Computed values

transition state for protolytic elimination of CH₄ from Ga(CH₃)₃ + HN(CH₃)₂ to form Ga(N(CH₃)₂)(CH₃)₂ in the gas phase, singlet-state reaction by ωB97X-D3(BJ) → modulus of the imaginary frequency ω‡ 1550 cm^-1, internuclear distance R(Ga–H) of the additional bond between the two reactant fragments 1.87 angstrom, Mayer bond order of the additional Ga–H bond between the two reactants 0.16, net charge of the first reactant fragment from Hirshfeld population analysis 0.00 e
the transition state of the gas-phase protolysis RuCp2 + CH3CH2OH → Ru(CH3CH2O)Cp + CpH, singlet path by ωB97X-D3(BJ) → modulus of the imaginary frequency ω‡ 1070 cm^-1, net charge of the first reactant fragment from Hirshfeld population analysis 0.11 e